First-principles data

wurtzite AlN in P63mc, Ti on Al's site next to Zr on Al's site, charge -1, spin 1/2, about Cs symmetry, nucleus: Al with 4 N at 1.87 to 1.88 Å, 2.83 Å from the atom with the most spin, mean of 2 alike by HSE06 (remark: the ground state is unsure; the isotropic part lacks core polarization) => isotropic hyperfine parameter a for ²⁷Al 9.11 MHz, b(²⁷Al) = (A∥ − A_iso)/2 1.31 MHz
alpha-Al2O3 in R-3c, Si on Al's site next to Y on Al's site, charge 0, spin 1/2, about C3 symmetry, nucleus: Al with 6 O at 1.79 to 2.00 Å, 3.76 Å from the atom with the most spin, mean of 3 alike by HSE06 (remark: this charge is never the stable one; the isotropic part lacks core polarization) => isotropic hyperfine parameter a for ²⁷Al 10.2 MHz, b(²⁷Al) = (A∥ − A_iso)/2 0.92 MHz